Q: What does r²SCAN + spin-orbit coupling give for ordered Ag₂Se₀.₅S₀.₅ (P4mm)?
A: The valence spin splitting is 0.00 meV, the valence spin splitting coefficient α is 0.06 eV Å and the conduction spin splitting is 0.00 meV.

Task: estimate the r²SCAN+rVV10 result for MgGaAlTe₂Se₂ (P1).
Answer: shear modulus 18.9 GPa, Young's modulus 48.0 GPa, Poisson ratio 0.27, density 4.44 g/cm³, hydrostatic bulk modulus 34.9 GPa and universal anisotropy index 1.4

Task: estimate the r2SCAN meta-GGA result for Sc4SiPSe2 (P2/m).
Answer: reflectance (450 nm) 34 %, reflectance (550 nm) 38 %, reflectance (633 nm) 41 % and reflectance (650 nm) 41 %

Task: estimate the r2SCAN meta-GGA result for Sr₂CaSn₂ (P4/mbm) (remark: metallic, and in good metals electrons carry most of the heat).
Answer: bulk over shear modulus 1.34, longitudinal sound speed 3.98 km/s, transverse sound speed 2.43 km/s, mean sound speed 2.69 km/s, Debye temperature 244 K and minimum lattice thermal conductivity 0.46 W/(m K)

Task: estimate the r²SCAN+rVV10 result for Tl5I4Br (Immm).
Answer: formation energy -0.74 eV per atom

Task: estimate the r²SCAN + spin-orbit coupling result for ScMnGa₂ (Cmcm).
Answer: magnetic anisotropy constant 0.18 MJ/m³, magnetic anisotropy energy 0.075 meV per magnetic atom, magnetic anisotropy field 0.81 T, magnetic hardness parameter 0.86, bound on the energy product 61 kJ/m³ and spin magnetisation 0.55 T

Q: What does r2SCAN meta-GGA give for La₂MgIr₅B₂ (P4/mbm)?
A: The reflectance (450 nm) is 46 %, the reflectance (550 nm) is 51 %, the reflectance (633 nm) is 51 % and the reflectance (650 nm) is 51 %.

Q: What does r²SCAN+U shifted to the HSE06 gap give for manganic oxide (C2/c)?
A: The refractive index at long wavelengths is 2.41, the electronic permittivity is 5.80, the refractive index at 589 nm is 2.62, the birefringence at long wavelengths is 0.340, the birefringence at 589 nm is 0.422 and the onset of direct absorption at 1 per μm is 2.57 eV.
Experiment gives Mn2O3 (Ia-3) a refractive index of 2.33 (at 589 nm, only one index listed).

Task: estimate the r²SCAN+U result for Ra2CrNbO6 (Fm-3m).
Answer: nearest neighbours (Nb–O) 2.02 Å, nearest neighbours (Cr–O) 2.07 Å and nearest neighbours (Ra–O) 2.89 Å

Q: What does r²SCAN+rVV10 give for GaBi (Fm-3m)?
A: The colour CIELAB (L*) is 96, the colour CIELAB (a*) is 0.00, the colour CIELAB (b*) is 0.00 and the colour CIELAB (C*) is 1.

Q: What does r2SCAN meta-GGA give for Ta₃W₂Mo₃ (Immm)?
A: The absorption of a small sphere in water (400 to 700 nm) is 11 μm²/μm³ and the absorption of a small sphere in water (700 to 1350 nm) is 4.2 μm²/μm³.

Q: What does r2SCAN meta-GGA give for Ba₅Au₄Zn (P4/mmm)?
A: The calculated band gap is 0.00 eV.